DFT results

DFT (PBEsol) run on Ti (titanium) (P6₃/mmc), silicon atoms randomly occupying titanium lattice sites, 3.1 defects per 100 lattice sites finished: theoretical density = 4.74 g/cc, (V − V_perfect)/V_perfect at equal number of lattice sites (uncertainty ≥ 0.5 pp) = -1.1 %
r²SCAN+rVV10 run on Ge-substituted ZrO₂ (monoclinic, P21/c) with a Ge cation fraction of 6.25%, coherent with the (111) plane of the polar phase at 0% biaxial strain, in its own most stable orientation, one SQS supercell (Zr₃₀Ge₂O₆₄) (remark: the monoclinic phase is strongly distorted) finished: calculated density = 5.750 g/cc, effective frequency of the polar lattice vibrations = 274 1/cm
r²SCAN+rVV10 run on tetragonal (P42/nmc) ZrO2 with Ti on 6.25% of the cation sites, clamped to the polar phase's (001) plane at -3% biaxial strain, in its own lowest orientation, one quasi-random Zr30Ti2O64 cell finished: calculated density = 6.087 g/cc, effective frequency of the polar lattice vibrations = 236 1/cm
r²SCAN+rVV10 run on wurtzite-type AlN with lutetium substituted on 16.7% of the cation sites, (0001) epitaxial film, +1% biaxial strain, alloy modeled by one Al₄₀Lu₈N₄₈ SQS finished: calculated density = 4.796 g/cc, effective polar phonon frequency (⊥ c) = 612 1/cm, ω_eff,∥ of the polar phonons (∥ c) = 528 1/cm
r²SCAN+rVV10 run on polar orthorhombic (Pca21) Hf₀.₅Zr₀.₅O₂ with Y on 6.25% of the cation sites and compensating vacancies on 1.56% of the O sites, cell and ions relaxed to zero stress, single Hf₁₅Zr₁₅Y₂O₆₃ SQS cell finished: calculated density = 8.018 g/cc, effective frequency of the polar lattice vibrations = 304 1/cm
DFT (PBEsol) run on Rh2 Si1 (Pnma), Rh lattice sites left vacant at random, defect-to-lattice-site ratio 6.2:100, corresponding to 9% of the rhodium positions (remark: the perfect host distorts too) finished: theoretical density = 9.38 g/cc, (V − V_perfect)/V_perfect at equal number of lattice sites (uncertainty ≥ 0.5 pp) = -2.4 %
r²SCAN+rVV10 run on tetragonal (P42/nmc) ZrO2 with Mg on 3.12% of the cation sites and W on 3.12% of the cation sites, stress-free, one quasi-random Zr30MgWO64 cell finished: calculated density = 6.114 g/cc, effective frequency of the polar lattice vibrations = 206 1/cm
r²SCAN+rVV10 run on anion-doped polar o-HfO₂ with 3.12% of the anion sites occupied by N and 1.56% of the O sites vacant as charge compensation, (001) film, ε_biaxial = +2%, Hf₃₂O₆₁N₂ per cell finished: calculated density = 10.201 g/cc, effective frequency of the polar lattice vibrations = 290 1/cm
DFT (PBEsol) run on WSi₂ (tungsten disilicide) (I4/mmm), Si lattice sites left vacant at random, defect-to-lattice-site ratio 3.2:100, corresponding to 5% of the silicon positions finished: theoretical density = 9.91 g/cc, (V − V_perfect)/V_perfect at equal number of lattice sites (uncertainty ≥ 0.5 pp) = -0.7 %
r²SCAN+rVV10 run on w-Al₀.₆₇Sc₀.₃₃N with 12.5% O on the anion sublattice and 4.17% compensating vacancies on the cation sublattice, cell and ions relaxed to zero stress, single Al₃₀Sc₁₆N₄₂O₆ SQS cell finished: calculated density = 3.333 g/cc, effective polar phonon frequency (⊥ c) = 608 1/cm, ω_eff,∥ of the polar phonons (∥ c) = 465 1/cm
rev-vdW-DF2 run on solid In2(C5H9O2)2(Et)4 (C5H9O2 has SMILES [O-]CC1CCCO1), molecular crystal, P21/c symmetry, primitive-cell Z = 4, hypothetical structure with the Al analogue as template finished: calculated density = 1.582 g/cc, unique-axis lattice constant = 8.120 angstrom
r²SCAN+rVV10 run on P42/nmc tetragonal ZrO₂, Er on 6.25% of cation sites, compensating O vacancies on 1.56% of O sites, coherent with the (001) plane of the polar phase at -2% biaxial strain, in its own most stable orientation, one SQS supercell (Zr₃₀Er₂O₆₃) finished: calculated density = 6.406 g/cc, effective frequency of the polar lattice vibrations = 252 1/cm